Computed values

Calculations on a Pd4AuB(111) slab (C2/c) with r²SCAN yield a work function of 4.60 eV.
With r²SCAN, we obtain for Gd2CoGe2 (C2/m) a density of 8.44 g/cm³, an energy above competing phases of 2 meV/atom, a cohesive energy of 4.84 eV/atom and a states at Fermi level of 0.42 per eV per atom.
With r²SCAN, we obtain for the (021) surface of Hf2CuSi4 (Cmcm) a surface energy of 1.87 J/m2.
With r²SCAN, we obtain for Sc7Pt2S2 (C2/m) a volume of 20.6 Å³/atom.
With r²SCAN, we obtain for a Ni2FeO4(100) slab (Fd-3m) a surface energy of 1.32 J/m2.
Calculations on La4Bi2O9 (P1) with the study of doping limits (r2SCAN, against HSE06's band edges) yield a n-type doping limit below the conduction-band bottom of 1.77 eV.
With r²SCAN, we obtain for a K2CuVSe4(001) slab (Fddd) an ionization energy of 4.49 eV.
With HSE, we obtain for Ti3As4O12 (Ccc2) a theoretical least direct gap of 3.09 eV, a theoretical band gap with spin-orbit coupling of 3.06 eV, a density of 4.18 g/cm³ and an energy above competing phases of 111 meV/atom.
Calculations on cubic PbHfO3 (Pm-3m) with DD-r2SCANH with spin-orbit coupling yield an excess of the least direct gap over the band gap by DD-r2SCANH of 0.00 eV.
With r²SCAN, we obtain for ScInS3 (I41/amd) a volume of 23.4 Å³/atom.
With DD-RSH-CAM with spin-orbit coupling, we obtain for CaGa4O7 (C2/c) a theoretical band gap of 6.52 eV.
With GGA-PBEsol, we obtain for a Rh2InGa(110) slab (P4/mmm) a surface energy of 1.57 J/m2.